DFT-HSE06 gives praseodymium titanate (space group Fd-3m) (remark: 4f moments left out) a total magnetic moment per atom of 0.00 Bohr magnetons per atom.

DFT-HSE06 predicts that SrZrGe2O7 (space group C2) has a total magnetic moment per atom of 0.00 Bohr magnetons per atom.

DFT-r2SCAN predicts that SrRh3Zn2 (space group P6/mmm) has a total magnetic moment per atom of 0.00 Bohr magnetons per atom.

DFT-r2SCAN predicts that Ga3SiCN3 (space group Pmn21) has a total magnetic moment per atom of 0.00 Bohr magnetons per atom.

r2SCAN+rVV10 predicts that Ga2GeSe (space group I-42d) has a total magnetic moment per atom of 0.00 Bohr magnetons per atom.

HSEsol gives Mg15BeTe8S8 (space group C2) a total magnetic moment per atom of 0.00 Bohr magnetons per atom.

r2SCAN+rVV10 predicts that Pb3Bi2Te6 (space group R-3m) has a total magnetic moment per atom of 0.00 Bohr magnetons per atom.

r2SCAN+rVV10 gives Sr3Si2As4 (space group C2/c) a total magnetic moment per atom of 0.00 Bohr magnetons per atom.

DFT-r2SCAN predicts that LuPdAl (space group P-62m) has a total magnetic moment per atom of 0.00 Bohr magnetons per atom.

DFT-r2SCAN gives Tl2MgSiTe4 (space group I-42m) a total magnetic moment per atom of 0.00 Bohr magnetons per atom.

r2SCAN+rVV10 gives Hg3Cd8ZrSe12 (space group P1) (remark: the magnetic order is undecided) a total magnetic moment per atom of 0.06 Bohr magnetons per atom.

DFT-r2SCAN predicts that Hg5Te4Se (space group R3m) has a total magnetic moment per atom of 0.00 Bohr magnetons per atom.

DFT-r2SCAN predicts that Na2MgGeTe4 (space group I-42m) has a total magnetic moment per atom of 0.00 Bohr magnetons per atom.

DFT-r2SCAN predicts that Y6BiSe3 (space group P21/m) has a total magnetic moment per atom of 0.00 Bohr magnetons per atom.

DFT-r2SCAN gives Sr9Sn3O2 (space group P-3m1) a total magnetic moment per atom of 0.00 Bohr magnetons per atom.

DFT-r2SCAN predicts that Hf2PSe2 (space group R-3m) has a total magnetic moment per atom of 0.00 Bohr magnetons per atom.

DFT-r2SCAN predicts that Nb6PtAu (space group Pm-3) has a total magnetic moment per atom of 0.00 Bohr magnetons per atom.

DFT-r2SCAN gives double perovskite Ca2ScNbO6 a total magnetic moment per atom of 0.00 Bohr magnetons per atom.

DFT-HSE06 gives Ag4CdGe2S7 (space group Cc) a total magnetic moment per atom of 0.00 Bohr magnetons per atom.

r2SCAN+D4 predicts that digallium triselenide (space group R-3m) has a total magnetic moment per atom of 0.00 Bohr magnetons per atom.

DFT-r2SCAN gives Nb2VC2 (space group C2/m) a total magnetic moment per atom of 0.00 Bohr magnetons per atom.

DFT-HSE06 predicts that manganese hexafluorosilicate (space group R-3) (remark: the magnetic order is undecided) has a total magnetic moment per atom of 0.00 Bohr magnetons per atom.

r2SCAN+rVV10 gives Ga2ZrCl6 (space group P21/c) a total magnetic moment per atom of 0.00 Bohr magnetons per atom.

DFT-r2SCAN predicts that BaAu2SnS4 (space group C2221) has a total magnetic moment per atom of 0.00 Bohr magnetons per atom.